Simulation summary

According to r2SCAN+rVV10, Au2SbI in Pmmn has a density of 9.16 g/cm³, an energy above competing phases of 164 meV/atom, a cohesive energy of 2.94 eV/atom and a states at Fermi level of 0.26 per eV per atom. According to r²SCAN, MgScNb₂N₅ in Cm has a density of 5.07 g/cm³ and a cohesive energy of 6.06 eV/atom. According to r²SCAN, W₇Ge₃ in P3̄m1 has a density of 13.46 g/cm³, an energy above competing phases of 114 meV/atom, a cohesive energy of 6.63 eV/atom and a states at Fermi level of 0.36 per eV per atom. At the r²SCAN level, YMoAlC in F-43m shows a density of 5.50 g/cm³, an energy above competing phases of 221 meV/atom, a cohesive energy of 5.49 eV/atom and a states at Fermi level of 0.72 per eV per atom. At the r²SCAN level, Ag₂Mg₂SiO₅ in C2 shows a density of 4.87 g/cm³, an energy above competing phases of 121 meV/atom and a cohesive energy of 4.88 eV/atom. At the r²SCAN level, ZnAl₂Se₄ in Imma shows a density of 5.00 g/cm³, an energy above competing phases of 208 meV/atom and a cohesive energy of 3.46 eV/atom. Experiment gives ZnAl2Se4 (I-4) a density of 4.37 g/cm³ (direct experimental density, not x-ray). At the r2SCAN+U+rVV10 level, NiCoScF7 in Cc shows a density of 4.13 g/cm³ and an energy above competing phases of 32 meV/atom. According to r²SCAN, Y3B2 in Pmma has a density of 4.53 g/cm³, an energy above competing phases of 62 meV/atom, a cohesive energy of 5.26 eV/atom and a states at Fermi level of 0.56 per eV per atom. According to r2SCAN+U, Mn₂IrO₆ in P2₁/c has a density of 7.53 g/cm³ and an energy above competing phases of 8 meV/atom. According to r2SCAN+rVV10, Ge2Se5 in P21/c has a density of 4.40 g/cm³, an energy above competing phases of 37 meV/atom and a cohesive energy of 3.31 eV/atom. At the r2SCAN+U+rVV10 level, PbTiO₂ in P4/mmm shows a density of 7.80 g/cm³, an energy above competing phases of 585 meV/atom and a states at Fermi level of 0.25 per eV per atom. According to r2SCAN+rVV10, Ni₄P₅ in C2/m (spin-paired calculation) has a density of 5.67 g/cm³, a cohesive energy of 4.58 eV/atom and a states at Fermi level of 0.328 per eV per atom.